Computed values

* cubic perovskite RbMgF3 in Pm-3m: r2SCAN meta-GGA formation energy -3.54 eV per atom